Simulation summary

Q: What does r2SCAN+rVV10//rev-vdW-DF2 give for SiH2(ads) on Co(0001) (remark: the same calculation in rev-vdW-DF2 missed its lab check)?
A: The formation energy w.r.t. SiH4(g) + H2(g) is -1.19 eV.

Q: What does B3LYP-D4/C-PCM with no outer waters give for Co(C3H5O3)(H2O)5⁺ (aq) (octahedral, quartet, ligand bound by 1 carboxyl O, protonated at alcohol O; ligand, in any protonation state: L-lactate)?
A: The length of the bond between Co and the carboxyl O of the ligand is 2.073 angstrom, the length of the shortest Co–OH₂ bond is 2.114 angstrom and the longest Co–O(H2O) bond is 2.143 angstrom.

Task: estimate the r2SCAN+rVV10 result for NH2 adsorbed on bare α-quartz SiO2(0001), closed by siloxane bridges (coverage 0.70 per nm², intact).
Answer: smallest interatomic distance between non-bonded adsorbate N and surface O atoms 2.88 angstrom and largest change in N–H bond distance upon adsorption 0.001 angstrom

Q: What does HSE06 on r2SCAN geometries give for an O atom (bonded to 2 In, 1 Ga and 1 Zn; 3.89 Å from the defect) at interstitial H (charge -1; as H on metal; nearest metals Ga at 1.6 Å, In at 2.0 Å, Ga at 2.9 Å, Ga at 3.1 Å and Ga at 3.1 Å) in a-InGaZnO4 (low density, 5.24 g/cc) (remark: such values missed their lab check; a learned potential made the glass; usually not the lowest form at this charge)?
A: The C_Q(¹⁷O) is -1.67 MHz.

Q: What does ωB97M(2)//PBE0-D3(BJ) give for the gas-phase reaction Pt(CH2CHCH2)2 → PtH(CH2CHCH2) + CH2CCH2 (remark: the same calculation in ωB97M-V missed its lab check on main-group barriers; the saddle lies below the separated products; a bond opens before this saddle, over an unknown barrier)?
A: The ΔH‡(298 K), single step is 136.6 kJ/mol.

Task: estimate the rev-vdW-DF2 result for Mo(PF2)2(PF3)3(a) → Mo(PF2)2(PF3)2(a) + PF3(a) on the molybdenum (110) surface (remark: this method missed its lab check; a bond is so stretched that an adsorbate may be little more than its pieces; the barrier may be too low, as DFT didn't follow the whole path).
Answer: activation energy (Ea) relative to the adsorbed reactant state 0.26 eV

Q: What does transition-state theory on HSE06-D3(BJ)//r2SCAN+rVV10 give for the reaction O-H* + O-Hf(C5H5)(NMe2)2* → (O)2Hf(C5H5)(NMe2)* + HNMe2 (later ligand exchange; following O-H* + HfCp(NMe2)3 → O-Hf(C5H5)(NMe2)2* + HNMe2; the grafted Hf is bonded to two O of the surface) on hydroxylated m-ZrO2(-111) with 4.5 bridging OH groups per nm² (surface cell area 1.33 nm²) (remark: r2SCAN+rVV10 missed its lab check on barriers)?
A: The log10(k/s⁻¹) at 100 °C is 7.6, the log10(k/s⁻¹) at 200 °C is 8.6, the log10(k/s⁻¹) at 300 °C is 9.2 and the log10(k/s⁻¹) at 400 °C is 9.6.

Task: estimate the DD-PBE0 on HSE06 geometries result for Al on Ti's site in tetragonal SrTiO3 (space group I4/mcm) (charge 0, spin 1/2, about C1 symmetry, nucleus: O with 2 Ti at 1.95 to 2.01 Å and 2 Sr at 2.64 to 2.65 Å, 2.72 Å from the atom with the most spin) (remark: this charge is never the stable one; some of the distortion may be the host's own).
Answer: a_iso(¹⁷O) -8.07 MHz, electron–nuclear dipolar coupling constant T for ¹⁷O (A∥ = A_iso + 2T) -12.8 MHz, eQV_zz/h at the ¹⁷O nucleus -1.65 MHz and N↑ − N↓ in the atom's Voronoi cell 0.076 electrons

Task: estimate the B3LYP-D4/C-PCM result for the fifth transition state in the aqueous cleavage of the Si-N bond of Si(NH2)3-N(SiH3)2 (a cluster model of silicon nitride) by H3PO4 (3 further explicit waters, etchant at 1 mol/L, associative path; at this point: 2 H transfers).
Answer: Si-N bond distance (bond to the leaving group) 1.957 angstrom and modulus of the imaginary frequency ωi 382 1/cm

Q: What does transition-state theory on r2SCAN+rVV10 give for one HCl molecule in Si4O5N2 with an amorphous structure (remark: not checked against measurements; a learned potential made the glass; for the intact gas, which may also react with the glass; uncertain by an order of magnitude or more; a real film may be far more permeable; in some cells a lower path may be missing, or the top is approximate, as no saddle converged)?
A: The 5-cell median of log₁₀ permeability at 25 °C in the dilute limit, with permeability in mol·m/(m²·s·Pa) is -63.0, the 5-cell median of log₁₀ permeability at 200 °C in the dilute limit, with permeability in mol·m/(m²·s·Pa) is -45.6, the 5-cell median of log₁₀ permeability at 400 °C in the dilute limit, with permeability in mol·m/(m²·s·Pa) is -36.7 and the 5-cell median of log₁₀ permeability at 900 °C in the dilute limit, with permeability in mol·m/(m²·s·Pa) is -27.7.

Task: estimate the ωB97X-D3(BJ) result for gaseous GeCpMe3 (name: (cyclopentadienyl)trimethylgermane).
Answer: zero-point vibrational energy 5.292 eV

Task: estimate the hybrid DFT (HSE06) result for interstitial C in 4H-SiC (space group P63mc) (net spin 1 μB at charge -1 and 0 μB at charge -2) (remark: such values missed their lab check).
Answer: reorganisation energy λ for q = -1, starting at the q = -2 equilibrium geometry 0.46 eV, HR factor, q = -1, starting at the q = -2 geometry 7.7, accepting-mode phonon energy ħΩ for charge state -1, along the -1/-2 configuration coordinate 54 meV, reorganisation energy λ for q = -2, starting at the q = -1 equilibrium geometry 0.42 eV, HR factor, q = -2, starting at the q = -1 geometry 6.6 and accepting-mode phonon energy ħΩ for charge state -2, along the -1/-2 configuration coordinate 57 meV

Q: What does DD-RSH-CAM give for Nb on Si's site in zinc-blende GeSi (space group F-43m)?
A: The lowest stable defect charge state is -1 e.

Task: estimate the ωB97X-D3(BJ) result for gaseous SnMe3F⁻ (doublet, anion of: fluorotrimethyltin) (remark: the ion is at best metastable).
Answer: shortest central atom–ligand distance d(Sn–C) 2.177 angstrom, maximum Sn–C distance (central atom to ligand) 2.280 angstrom, distance between Sn and F 2.114 angstrom, smallest ∠(C–Sn–C) 96 °, largest carbon–tin–carbon bond angle 103 ° and minimum C-Sn-F angle 92 °

Task: estimate the r2SCAN+rVV10 result for polar orthorhombic (Pca21) Hf0.5Zr0.5O2 with Ba on 3.12% of the cation sites and compensating vacancies on 1.56% of the O sites ((001) film, -3% biaxial strain, one Zr16Hf15BaO63 SQS) (remark: not checked against measurements).
Answer: εr^S (static, mean) 21.4, static relative permittivity εr along the film normal at constant strain 24.6, mean high-frequency relative permittivity 4.91, static k value along the long a-axis at fixed strain 18.5, static dielectric constant along b at fixed strain 21.2 and static dielectric tensor component ε33 at fixed strain, with 3 along the polar axis c 24.6

Task: estimate the PBE0-D3(BJ)//ωB97X-D3(BJ) result for the gas-phase dissociative ionization e⁻ + GaBr3(PMe3) → GaBr2(PMe3) + Br⁺ + 2 e⁻ (remark: not checked against measurements).
Answer: reaction threshold energy from thermochemistry at 0 K 15.58 eV

Task: estimate the binary-encounter-Bethe (BEB) theory on Hartree-Fock orbitals with an ωB97M-V threshold result for gaseous RuHCl (name: chlorohydridoruthenium) (remark: not checked against measurements; Hartree-Fock's electronic state may differ from DFT's; a ground state's spin is unsure).
Answer: maximum total electron-impact ionization cross section 8.30 Å² and electron energy at the ionization cross section maximum 72 eV

Q: What does LAK on r2SCAN geometries give for a Ga atom (bonded to 4 O; to 5 O without the defect; 2.81 Å from the defect) at interstitial H (charge +1; as a hydroxyl; nearest metals In at 2.6 Å, In at 2.6 Å, In at 2.7 Å, Ga at 2.8 Å and Ga at 2.9 Å) in amorphous InGaZnO_x (In/Ga/Zn molar ratio 3/1/2) (remark: such values missed their lab check; a learned potential made the glass)?
A: The ⁷¹Ga QCC (C_Q) is 21.1 MHz.

Q: What does B3LYP-D4/C-PCM give for aqueous-phase scission of the germanium–oxygen bond in Ge(OH)3-OGe(OH)3 (a molecular model for GeO2) by NH3 (1 M etchant, 3 more waters treated explicitly, associative channel) (remark: this method missed its lab check)?
A: The free energy rise between the two structures that determine the ωB97M-V barrier (25 °C) is 52.0 kJ/mol.

Task: estimate the r2SCAN+rVV10 result for SiH3 adsorbed on bare W(110) (coverage 0.88 per nm², intact) (remark: this method missed its lab check; partly dissociated, with a bond stretched by over 18%).
Answer: adsorption energy, negative when adsorption is favourable -4.33 eV

Task: estimate the G0W0@r2SCAN + r2SCAN relaxation energies result for a substitutional Ge impurity at the P site in zinc-blende AlP (space group F-43m) (remark: not converged with the cell's size; not checked against measurements).
Answer: ε(0/−1) − Ev 1.02 eV

Task: estimate the B2GP-PLYP-D3(BJ)//ωB97X-D3(BJ) result for the formation of the CrOCl(NH2)⁺/O⁻ ion pair in electron collisions with free CrO2Cl(NH2) molecules (remark: not checked against measurements; the double hybrid and the other functionals disagree).
Answer: reaction threshold energy from thermochemistry at 0 K 14.39 eV

Task: estimate the ωB97X-D3(BJ) result for the transition state of the gas-phase protolysis Pt(acac)2 + HI → Pt(acac)I + Hacac (singlet path; Hacac: acetylacetone (enol), acac: acetylacetonate).
Answer: length of the Pt-O bond being cleaved 2.01 angstrom, Mayer bond order of the breaking Pt–O bond 0.71, length of the H-I bond being cleaved 2.29 angstrom, Mayer bond order of the breaking H–I bond 0.23, Pt···I separation in the nascent bond 3.00 angstrom and MBO(Pt···I) for the bond being formed 0.44

Task: estimate the transition-state theory with Eckart tunneling on ωB97M-V//ωB97X-D3(BJ) result for the gas-phase silylation SiCl4 + SiH2Cl2 → SiHCl2SiCl3 + HCl (remark: not checked against measurements).
Answer: log10 of the high-pressure-limit rate constant (cm³ molecule⁻¹ s⁻¹) at 100 °C -53.8, log10 of the high-pressure-limit rate constant (cm³ molecule⁻¹ s⁻¹) at 200 °C -45.4, log10 of the high-pressure-limit rate constant (cm³ molecule⁻¹ s⁻¹) at 300 °C -39.9 and log10 of the high-pressure-limit rate constant (cm³ molecule⁻¹ s⁻¹) at 400 °C -36.0

Task: estimate the r2SCAN+rVV10 result for the etch step (*Si)2(*SiH)SiH + H2O(g) → (*Si)(*SiH)SiH(OH) + *SiH (H2O breaking the Si-Si back bond) on Si(100)-(2×1) passivated with one H per dimer atom (two per dimer) (surface unit cell of 1.18 nm²).
Answer: equilibrium length of the newly formed Si-O bond in the optimized product structure 1.66 angstrom and equilibrium length of the newly formed Si-H bond in the optimized product structure 1.49 angstrom

Q: What does ωB97M-V//ωB97X-D3(BJ) give for the gas-phase dissociative ionization e⁻ + Al(allyl)Me2 → AlMe2 + allyl⁺ + 2 e⁻ (remark: not checked against measurements)?
A: The reaction threshold energy from thermochemistry at 0 K is 11.04 eV.

Q: What does ωB97M-V//ωB97X-D3(BJ) give for the gas-phase dissociative ionization e⁻ + Si(iPr)Cl3 → Si(iPr)Cl2⁺ + Cl + 2 e⁻ (remark: not checked against measurements)?
A: The reaction threshold energy from thermochemistry at 0 K is 11.86 eV.

Task: estimate the RPBE on rescaled r2SCAN geometries result for an unsupported (111) film with a thickness of 0.74 nm, made of cubic AlNi (space group Pm-3m) (9-atomic-layer slab, Al termination on both surfaces, ordered F overlayer adsorbed on the upper one at a coverage of 7.1 atoms/nm²) (remark: this method missed its lab check on elements' work functions).
Answer: WF (avg. of top and bottom faces) 5.64 eV

Task: estimate the r2SCAN+rVV10 result for the band of the antisymmetric stretch of H bonded to two Ga (mixed with the symmetric stretch of H bonded to two Ga; one mode per cell) at the reacting site after the step H2(g) → H* + H* (at an adatom and the nearest rest atom (bare Ga and bare Ga)) on clean GaN(0001)-2×2 with Ga adatoms (1.0 nm² supercell) (remark: not checked against measurements; the product may have lower forms).
Answer: IR intensity per cell from the dynamic dipole normal to the surface 11 km/mol

Q: What does DFT (PBEsol) give for wurtzite Al0.75Sc0.25N with Y on 16.7% of the cation sites (stress-free, one quasi-random Al28Sc12Y8N48 cell, single domain) (remark: not checked against measurements)?
A: The stiffness coefficient C11 is 252 GPa, the stiffness coefficient C12 is 142 GPa, the stiffness coefficient C13 is 127 GPa, the stiffness coefficient C33 is 172 GPa and the stiffness coefficient C44 is 86 GPa.

Q: What does RPBE//rev-vdW-DF2 give for BCl3* dissociation to BCl2* + Cl* at the (211) surface of rhodium (remark: not checked against measurements)?
A: The energy change of the surface reaction, each species adsorbed on its own is -0.68 eV.

Task: estimate the r2SCAN-D4//PBE0-D3(BJ) result for the gas-phase reaction AlMe2(OiPr) → AlHMe2 + Me2CO (remark: not checked against measurements; the saddle lies below the separated products).
Answer: one-step activation enthalpy at 298 K 121.5 kJ/mol